Calculated properties

Formula  Symmetry  Method  V/N [Å³ per atom]
K₂ZrSnS₄  P2/c, monoclinic  r2SCAN+rVV10  24.9